Calculated properties

At the r2SCAN level, Cl at the (101̄2)[12̄10] symmetric tilt grain boundary in hcp Ru (sitting substitutionally on Ru positions, solute excess counted as 1.46 solute atoms per nm²) shows a d_min(Cl-Ru) of 2.28 angstrom, a Bader charge on the chlorine solute of -0.54 e and a Δδn (normal expansion, relative to clean GB) of -0.01 angstrom.